First-principles data

Si-I, complex formed by F at an interstitial site and substitutional Pt, charge 0, spin 1/2, about Cs symmetry, nucleus: Si with 1 F at 1.85 Å, 1 Pt at 2.25 Å and 2 Si at 2.34 Å, 2.25 Å from the atom with the most spin; PBEsol on HSE06 geometries (remark: not a gapped ground state in this method; sensitive to the k-mesh; the isotropic part lacks core polarization); isotropic HFCC of ²⁹Si 6.64 MHz; anisotropic HF interaction constant b for ²⁹Si (defined by A∥ = a + 2b) -1.61 MHz
beta-Si<sub>3</sub>N<sub>4</sub>, Zn-on-Si substitution, charge -1, spin 1/2, about Cs symmetry, nucleus: Si with 4 N at 1.73 to 1.74 Å, 3.33 Å from the atom with the most spin, mean of 2 alike; DD-PBE0 on HSE06 geometries (remark: the isotropic part lacks core polarization); isotropic HFCC of ²⁹Si 2.93 MHz; anisotropic HF interaction constant b for ²⁹Si (defined by A∥ = a + 2b) -0.48 MHz